DFT results

reaction Rh(EtCp)* → Rh* + (EtCp)* on Rh(211) by rev-vdW-DF2 (remark: an earlier saddle may be higher) → Rh-C bond length in the transition state (breaking bond) 2.92 Å, magnitude of the imaginary frequency at the transition state in the rigid-slab approximation 18 cm⁻¹, total net Bader charge of the adsorbed species in the TS geometry -0.11 e, ΔE_ZPE‡ for the forward reaction -0.03 eV